Task: estimate the r2SCAN meta-GGA result for Ba₂CaMnSe₄ (P2₁/m).
Answer: density 4.76 g/cm3, energy relative to competing phases 31 meV per atom and cohesive energy 4.44 eV atom⁻¹

Task: estimate the r²SCAN+U+rVV10 result for CoSbPO₆ (P312).
Answer: formation energy from the elements -1.73 eV atom⁻¹

Q: What does r²SCAN+rVV10 give for ScMg₃TiSb₄ (Pm)?
A: The mean atomic volume is 24.9 Å³/atom.

Task: estimate the r2SCAN meta-GGA result for CoIrBe₂ (Fm3̄m).
Answer: mean atomic volume 10.0 Å³/atom

Q: What does r²SCAN+rVV10 give for Bi₂NiS₅ (P2₁)?
A: The magnetic moment is 0.00 μ_B/atom.

Task: estimate the r²SCAN+DMFT at 600 K with a fixed double counting, paramagnetic result for Ni₃Pd₁₃Te₂ (C2/m) (double counting: fixed, bands: r2scan, kelvin: 600).
Answer: DMFT bandgap Eg in the PM phase 0.0 eV, largest long-lived local moment along one axis in paramagnetic DMFT 0.65 μB and largest DMFT instantaneous on-site magnetic moment (z component) 1.06 μB

Q: What does r2SCAN meta-GGA give for the (102) surface plane of YFeC (P4₂/mmc)?
A: The electron work function is 3.38 eV.

Task: estimate the r2SCAN meta-GGA result for SnTaO₃ (C2).
Answer: calculated band gap 0.00 eV